{"compound": "surface-bound CH3C on the (10-11) facet of ruthenium", "system": "surface cell area 0.93 nm²", "method": "rev-vdW-DF2", "remark": "a forced packing, past saturation", "E_f per adsorbate at 11.9 nm⁻² (average, referenced to CH4(g) and H2(g)) [eV]": 1.68}